Calculated properties

| Compound | Symmetry | Method | Remark | Density [g/cm^3] | experiment |
|---|---|---|---|---|---|
| SrAu4Ge3 | P4/mmm | DFT (r2SCAN) | - | 10.9 | - |
| KNa3Al4Si4O16 | P63 | DFT (r2SCAN) | - | 2.69 | density 2.623 g/cm³ (nepheline, X-ray density) |
| Zn3YAs3 | P63/mmc | DFT (r2SCAN) | - | 5.67 | - |
| SrCu2As2 | I4/mmm | DFT (r2SCAN) | - | 6.38 | - |
| VLiF6 | C2/m | DFT (r2SCAN) | - | 2.82 | - |
| CuBaF5 | Imma | DFT (r2SCAN) | - | 4.61 | - |
| NpRb3F8 | I4/mmm | DFT (r2SCAN) | - | 4.67 | - |
| ScLiAs2O7 | C2 | DFT (r2SCAN) | - | 3.80 | - |
| Ca2ZnB2O6 | C2/m | DFT (r2SCAN) | - | 3.81 | - |
| CuGa6 | Cmcm | DFT (r2SCAN) | elastically unstable | 6.69 | - |
| Ga2Sr3As4 | C2/m | r2SCAN+rVV10 | elastically unstable | 4.92 | Ga2Sr3As4 (C2/c): density 4.847 g/cm³ (single crystal, 200 K, calculated from X-ray cell) |
| dhcp iron(I) hydride | - | DFT (r2SCAN) | elastically unstable | 6.90 | - |
| Y3ZrIn4 | P4/mmm | DFT (r2SCAN) | elastically unstable | 6.68 | - |
| Bi2Se3 | C2/m | r2SCAN+rVV10 | - | 7.31 | Bi2Se3 (hexagonal, R-3m): density 7.5 g/cm³ (298 K) |
| PbC2O4·2H2O | Pnma | r2SCAN+rVV10 | - | 4.06 | - |
| Y7IrS5 | Cmc21 | DFT (r2SCAN) | - | 5.52 | - |